{"formula": "aqueous cleavage of the Si-H bond of Si(SiH3)(NH2)(OH)-H (a cluster model of silicon with nitrogen) by F⁻", "case": "3 further explicit waters, etchant at 1 mol/L, associative path", "xc": "LC-ωPBE-D3(BJ)/SMD//B3LYP-D4", "remark": "this method missed its lab check", "ΔG of the reactant complex vs. separated reactants (25 °C) [kJ/mol]": 31.3, "G(TS1) − G(separated reactants) for Si–F formation at 25 °C [kJ/mol]": 74.2, "ΔG for forming the first intermediate, an adduct, from the separate reactants at 25 °C [kJ/mol]": 42.9, "Gibbs free energy of the second transition state (H transfer) relative to the separated reactants at 25 °C [kJ/mol]": 67.1, "Gibbs free energy of the second intermediate (adduct) relative to the separated reactants at 25 °C [kJ/mol]": 36.2, "G(TS3, Si-O forming) − G(separated reactants) at 25 °C [kJ/mol]": 71.3}
{"formula": "the aqueous cleavage of the Si-N bond of Si(OH)3-NH2 (a cluster model of silicon nitride) by F⁻", "case": "4 further explicit waters, etchant at 1 mol/L, associative path", "xc": "ωB97M-V/SMD//B3LYP-D4", "remark": "this method missed its lab check", "ΔG of the reactant complex vs. separated reactants (25 °C) [kJ/mol]": 11.0, "G(TS1) − G(separated reactants) for Si–F formation at 25 °C [kJ/mol]": 39.8, "ΔG for forming the first intermediate, an adduct, from the separate reactants at 25 °C [kJ/mol]": 24.4, "Gibbs free energy of the second transition state (H transfer) relative to the separated reactants at 25 °C [kJ/mol]": 40.5, "Gibbs free energy of the second intermediate (adduct) relative to the separated reactants at 25 °C [kJ/mol]": 17.5, "Gibbs free energy of TS3 (H transfer) relative to the separated reactants at 25 °C [kJ/mol]": 19.0}